DFT results

sapphire (aluminium oxide), Co_i, charge +3, atom: Co with 6 O at 1.88 Å and 2 Al at 2.26 Å, part of the defect by HSE06 ΔSCF on r2SCAN geometries (remark: such values missed their lab check, which had only other elements) => core-level Co 2p binding-energy shift (relative to Co on Al's site at charge 0) 1.70 eV